Simulation summary

Sn5Ge7 (Cm), Tl on the Sn site (site 2 of 5), 1 in 10 by SCAN+rVV10 → density of electronic states g(E) within roughly 0.4 eV on either side of the Fermi level 0.149 states/eV per atom
MnFe3Co (I4mm), neutral Fe vacancy (next to 4 Co and 4 Fe), 25-atom cell by DFT (r2SCAN) (remark: doubtful: the cells may be in different spin or electronic states, so their differences needn't come from the stated change) → density of electronic states g(E) within roughly 0.4 eV on either side of the Fermi level 0.793 states/eV per atom, spin polarisation near the Fermi level -0.39 %, net μ_spin per cell 53.91 Bohr magnetons, maximum local spin moment 2.742 Bohr magnetons
TaMo3Ge4Si4 (Pm), As substituting for Si (next to 3 Ge, 3 Mo, 2 Si and 2 Ta), 1 in 8 by optPBE-vdW → density of electronic states g(E) within roughly 0.4 eV on either side of the Fermi level 0.179 states/eV per atom
Ta5Cu (P-1) by AM05 → density of electronic states g(E) within roughly 0.4 eV on either side of the Fermi level 0.865 states/eV per atom